DFT results

Q: What does ωB97M-V//r²SCAN+rVV10 give for AlMe2Cl adsorbed on hydroxylated α-Al2O3(1-102), with 4.1 terminal OH and 4.1 bridging OH per nm² (not dissociated, surface concentration 0.82E14 cm-2) (remark: not checked against measurements)?
A: The adsorption energy relative to ½ [AlMe2Cl]2 is -1.75 eV.

Task: estimate the rev-vdW-DF2//r²SCAN+rVV10 result for AlCl3 adsorbed on α-cristobalite SiO2(101) with 4.9 Cl per nm² (coverage 0.61 per nm², intact) (remark: not checked against measurements).
Answer: binding energy relative to ½ Al2Cl6 (negative = more stable than ½ Al2Cl6) 0.13 eV